Crystal; Case; Theory; Surface formation energy [J/m2]
L10 ZnPt; (110) surface plane, 6.1 Å film; PBE; 1.51